Simulation summary

* Sn2Pd3Sc2 [#160], (11-20)-oriented surface, 11.3 Å thick film: r²SCAN density of states within about 0.2 eV of the Fermi energy 0.637 states/eV per atom
* Nb2TaTiC3 [#160], (11-20)-oriented surface, 7.8 Å thick film: HSE density of states within about 0.2 eV of the Fermi energy 0.367 states/eV per atom
* MoWNbTa [#99], (110)-oriented surface, 9.0 Å thick film: r²SCAN density of states within about 0.2 eV of the Fermi energy 0.850 states/eV per atom
* InNbZr2 [#123], (110)-oriented surface, 5.0 Å thick film: r²SCAN+D3(BJ) density of states within about 0.2 eV of the Fermi energy 1.179 states/eV per atom
* D019 Co3Pt [P63/mmc], (0001) surface, 6.1 Å film: HSEsol (remark: doubtful) density of states within about 0.2 eV of the Fermi energy 0.253 states/eV per atom, spin polarization near the Fermi level -2.09 %
* AlTi2O5 [#63], (001)-oriented surface, 19.3 Å thick film: GGA-PBEsol density of states within about 0.2 eV of the Fermi energy 0.541 states/eV per atom
* Ga2Zr2La [#139], (100)-oriented surface, 8.5 Å thick film: GGA-PBEsol density of states within about 0.2 eV of the Fermi energy 1.437 states/eV per atom
* NiNb5 [#65]: vdW-DF3-opt2 density of states within about 0.2 eV of the Fermi energy 1.019 states/eV per atom
* Co4FeGe, (100) thin film, ~15 Å thick, indexed on the ordered crystal's axes, outermost Co replaced by Pt: r²SCAN density of states within about 0.2 eV of the Fermi energy 0.678 states/eV per atom, spin polarization near the Fermi level -53.92 %, largest local magnetic moment (spin contribution) 3.048 μB
* GaPd2La [#194]: HISS density of states within about 0.2 eV of the Fermi energy 0.413 states/eV per atom
* Pd3Te2 [Ibam], (010) surface, 10.9 Å film: HSE density of states within about 0.2 eV of the Fermi energy 0.511 states/eV per atom
* V2Ti3C5 [#12]: r²SCAN+rVV10 density of states within about 0.2 eV of the Fermi energy 0.323 states/eV per atom
* Sn2CuLa8 [#2], (010)-oriented surface, 6.4 Å thick film: r²SCAN density of states within about 0.2 eV of the Fermi energy 0.862 states/eV per atom
* Y6GeTe3Se2 [#12], (010)-oriented surface, 6.2 Å thick film: HSE12s density of states within about 0.2 eV of the Fermi energy 0.402 states/eV per atom
* Y3RhPd2InSn2 [Amm2], (110) surface, 5.3 Å film: r²SCAN density of states within about 0.2 eV of the Fermi energy 0.701 states/eV per atom
* Al5Ir6Zr [#65], (010)-oriented surface, 6.3 Å thick film: r²SCAN density of states within about 0.2 eV of the Fermi energy 0.717 states/eV per atom